## ScAgTe₂(001) surface [P-42₁m], 18.2 Å thick
HISS+SOC results
remark: doubtful: it includes the strain energy of another functional's geometry
surface energy per unit area: 0.35 J m⁻²

## IrZnGa(10-10) surface [P-62m], 8.2 Å thick
r²SCAN results
work function: 4.64 eV

## ZrCuSi₂ [P4/nmm], neutral antisite silicon on the copper sublattice, calculated in a cell of 32 atoms
r²SCAN results
D(E) averaged from about 0.4 eV below to about 0.4 eV above E_F: 0.228 states/eV per atom

## Ga₃N₂P [R3]
r2SCAN+rVV10 results
calculated largest energy gap near the Fermi level: 0.503 eV
calculated energy separation between the highest filled and lowest empty states: 0.503 eV